## amorphous 1:2:1 indium-gallium-zinc oxide, In atom (bonded to 6 O at 2.08 to 2.49 Å), pristine, quenched model 7
HSE06 on r²SCAN geometries results
remark: such values missed their lab check, which had only other elements; a learned potential made the glass; the sign means little, as η is near 1
quadrupole coupling C_Q of ¹¹⁵In: 326 MHz

## Ru (P63/mmc), randomly placed Ti atoms on Ru sites, N_defects/N_sites = 6.2/100, static ions, directional average
PBEsol + Kubo-Greenwood results
residual resistivity: 24.0 μΩ cm
residual resistivity per defect concentration: 3.8 μΩ cm per % of sites